DFT results

trigonal NbVN₂ in P3m1, (11-20) face, 9.2 Å film / DFT-PBE / workfunction: 3.63 eV
tetragonal copper(II) oxide (CuO) in P4₂/mmc, (101) face, 7.6 Å film / vdW-DF2 / workfunction: 5.73 eV [experiment: CuO (tenorite, C2/c): work function 5.3 eV]
hexagonal Ta₂CSe in P-6m2, (11-20) face, 6.4 Å film / DFT-PBE / workfunction: 3.98 eV
trigonal In₂GaTe₂Se in P3m1, (11-20) face, 4.2 Å film / DFT-PBEsol / workfunction: 4.67 eV
Co2NiSi6 in P-3m1, (11-20) surface, 5.6 Å film / r2SCAN+rVV10 / workfunction: 4.97 eV
antifluorite diiridium phosphide, (111) face, 6.5 Å film / DFT (LDA) / workfunction: 4.67 eV
Heusler TiRu₂Al in Fm-3m, (110) face, 4.3 Å film / DFT-PBEsol / workfunction: 4.70 eV
δ-tungsten mononitride in P-6m2, (11-20) face, 5.7 Å film / DFT-PBE / workfunction: 4.50 eV [experiment: WN (phase not stated): work function 5 eV]